HSE06 ΔSCF on r²SCAN geometries run on low-density non-crystalline InGaZnO4 (mass density 4.75 g/cm³), Ga atom (neighbours O at 1.83, 1.85 and 1.85 Å; H at 1.71 Å; nearest metal In at 2.95 Å; 1.71 Å from the defect) at an O vacancy holding one H (charge +1; as H on metal; the missing O was bonded to 2 In, 1 Ga and 1 Zn; nearest metals Ga at 2.0 Å, In at 2.0 Å, In at 2.5 Å, Zn at 2.8 Å and Zn at 3.5 Å) (remark: not checked against measurements; a learned potential made the glass; without the cell's charged background, about 0.2 eV higher per unit of positive charge) finished: Ga 2p XPS binding energy shift vs. the mean over Ga atoms in the defect-free film = 0.54 eV